First-principles data

When a complex of substitutional fluorine on the oxygen site and substitutional tantalum on the hafnium site (F(O)–Ta(Hf)) in ordered Hf₀.₅Zr₀.₅O₂ [Pc] (polar orthorhombic phase, Hf and Zr in alternate (001) planes, charge -2, on the O site with 2 Hf at 2.13 to 2.25 Å and 2 Zr at 2.13 to 2.26 Å, atom: Ta with 6 O at 2.02 to 2.60 Å and 1 Zr at 2.93 Å, part of the defect) is calculated with r2SCAN ΔSCF (remark: such values missed their lab check, which had only other elements; the frozen core may make Ta's shifts 10 to 20% too large), the Ta 4f core-level binding energy shift relative to substitutional Ta on the Hf site in charge state +1 is -3.59 eV, the initial-state component of the Ta 4f XPS chemical shift, referenced to tantalum substituting for hafnium in the +1 charge state is -2.86 eV and the final-state component of the Ta 4f CLS (vs. Ta_Hf with q = +1) is -0.73 eV.